Calculated properties

According to r2SCAN, MgAgZn2S4 [Ama2] has a ΔH_f of -0.84 eV atom⁻¹. According to PBEsol+DMFT, Ti₂CoCuAl₄ [#166] has a largest paramagnetic-state d-shell local moment at long times of 0.509 μB, a largest unscreened (instantaneous) d-shell local moment of 1.774 μB and a mass enhancement factor of 1.433.